Computed values

Rb2TiBr5 (Pmmm) was studied in r2SCAN+U+rVV10, where its calculated band gap equals 1.8 eV.
Within HSE06 hybrid DFT, Ag3CuF8 (R-3m) is found to have a calculated band gap of 0.0 eV.